DFT results

ZnPbS$_{2}$ (P4mm) by rev-vdW-DF2 (remark: doubtful) -> mean density of states in a window of roughly ±0.2 eV centred on E$_{F}$ 0.153 states/eV per atom